Task: estimate the PBE+D3(BJ) result for hexagonal Al2 S1 Se1 (space group P-6m2, no. 187).
Answer: lattice constant a 3.638 Å and lattice constant c 16.02 Å

Task: estimate the r2SCAN meta-GGA result for monoclinic C5 Ge1 Si2 (space group Cm, no. 8).
Answer: lattice constant a 9.864 Å, lattice constant b 2.990 Å, lattice constant c 5.222 Å, density 4.128 g/cm³, mean distance to the nearest neighbour 1.745 Å and β of the conventional cell 99.39 °

Q: What does DFT (PBE) give for the point defect Pd_Cu in tetragonal Al5 Cu1 Mo1 W1 (space group P4/mmm, no. 123) (1 in 4)?
A: The lattice constant a is 3.804 Å, the lattice constant c is 8.259 Å, the mean distance from the doped site to its 12 nearest neighbours is 2.743 Å and the change in volume per atom is 0.911 %.

Q: What does r2SCAN meta-GGA give for the point defect Ga_Ge in hexagonal Ca1 Ge1 Hg1 Se3 (space group P-6, no. 174) (1 in 6)?
A: The lattice constant a is 7.059 Å, the lattice constant c is 4.297 Å, the mean distance from the doped site to its 3 nearest neighbours is 2.306 Å and the change in volume per atom is -1.915 %.